Simulation summary

Task: estimate the r2SCAN+rVV10 result for one Au adatom at the A step of Re(0001), the step with a square microfacet.
Answer: nearest-neighbor Re distance at the step foot 2.73 Å, Bader partial charge at the base of the step -0.47 e and Hirshfeld spin moment, absolute value, at the step's foot 0.00 μ_B